DFT results

DFT-LDA gives the (11-20) facet of AlScY2N4 [R3m, no. 160] (8.1 Å film) (remark: doubtful: it includes the strain energy of another functional's geometry) a surface energy of 2.5 J/m².
MACE-MPA-0 (machine-learned potential) gives the (001) surface of HfPtSi [Pnma] (18.7 Å film) a surface energy of 2.1 J/m².